Simulation summary

According to r²SCAN+rVV10, defect stannite zinc gallium selenide has a density of 5.24 g/cm^3 and a cohesive energy Ec of 3.40 eV/atom. Measurements on ZnGa2Se4 (phase not stated) find a density of 5.21 g/cm³ (structure assignment uncertain).
At the DFT-r2SCAN level, BaSnO₂ in C2/c shows a density of 6.23 g/cm^3, an energy relative to competing phases of 148 meV atom⁻¹ and a cohesive energy Ec of 4.88 eV/atom.
At the HSE06+D3 level, Zr₃Te₄S₂ in P3m1 shows a density of 6.05 g/cm^3 and an energy relative to competing phases of 45 meV atom⁻¹.
According to DFT-r2SCAN, La₂Pd₂Ga in P4/mbm has a density of 7.84 g/cm^3, an energy relative to competing phases of 44 meV atom⁻¹, a cohesive energy Ec of 4.61 eV/atom and a N(EF) of 0.64 per eV per atom.
According to DFT-r2SCAN, CaSiAsP in I2₁2₁2₁ has a density of 3.16 g/cm^3, an energy relative to competing phases of 58 meV atom⁻¹ and a cohesive energy Ec of 3.99 eV/atom.
According to DFT-r2SCAN, tetragonal pentavanadium trisilicide has a density of 5.48 g/cm^3, an energy relative to competing phases of -74 meV atom⁻¹, a cohesive energy Ec of 5.29 eV/atom and a N(EF) of 0.58 per eV per atom. In the lab, it shows a density of 5.33 g/cm³ (tetragonal, W5Si3 type, high-temperature phase).
According to DFT-r2SCAN, CaB2O4 in Pbcn has a density of 2.71 g/cm^3, an energy relative to competing phases of 22 meV atom⁻¹ and a cohesive energy Ec of 6.60 eV/atom. Experiment gives it a density of 2.7 g/cm³ (orthorhombic).
According to DFT-r2SCAN, Ni6AlTe2 in I4mm has a density of 8.17 g/cm^3, an energy relative to competing phases of 53 meV atom⁻¹, a cohesive energy Ec of 4.26 eV/atom and a N(EF) of 0.52 per eV per atom.
According to DFT-PBEsol, NiGaAl in F4̄3m has a density of 5.84 g/cm^3, an energy relative to competing phases of 77 meV atom⁻¹ and a N(EF) of 0.42 per eV per atom.
At the DFT-PBEsol level, Hf5NiSb3 in P63/mcm shows a density of 12.45 g/cm^3, an energy relative to competing phases of -10 meV atom⁻¹ and a N(EF) of 0.62 per eV per atom.
At the DFT-r2SCAN level, Zr₁₂Ta₁₂C₁₈F in C2/m (ISPIN = 1) shows a density of 10.03 g/cm^3, a cohesive energy Ec of 7.92 eV/atom and a N(EF) of 0.32 per eV per atom.
At the r²SCAN+rVV10 level, Tl₃AgTe₂ in P2₁/c shows a density of 8.84 g/cm^3, an energy relative to competing phases of -1 meV atom⁻¹ and a cohesive energy Ec of 2.83 eV/atom.